Simulation summary

At the DFT-LDA level, a slab cut parallel to the (10$\bar{1}$1) plane of Ti$_3$In$_2$ intermetallic (about 8 Å thick ({411} on the underlying cubic axes)) shows a net spin moment of 0.19 μB per atom.

At the HSE06 hybrid DFT level, a (110) slab of Ru$_4$CoAl$_5$ intermetallic [P4/mmm] (4.2 Å film) shows a net spin moment of 0.33 μB per atom.